Simulation summary

Task: estimate the HSE06-D3(BJ)//r²SCAN+rVV10 result for the reaction HfCl4 → HfCl3* + Cl* (opening one of the surface's Si-O bonds) on α-cristobalite SiO2(101) with 4.9 Si-H per nm² (1.63 nm² cell) (remark: r2SCAN+rVV10 missed its lab check on barriers).
Answer: activation barrier from the adsorbed state 1.42 eV and apparent barrier (transition state vs. separated reactants) 0.87 eV

Task: estimate the RPBE//r²SCAN+rVV10 result for the etch step (*Si)SiI3 + I(g) → *Si• + SiI4(g) (I• breaking the last Si-Si back bond) on Si(111) terminated with one H per outermost Si atom (surface unit cell of 1.15 nm²) (remark: r2SCAN+rVV10 missed its lab check on barriers; a lower path may exist; its electronic state is in doubt; semilocal DFT tends to lower or remove radicals' barriers).
Answer: activation energy from the adsorbed state 1.11 eV and reverse activation barrier relative to the adsorbed products 1.59 eV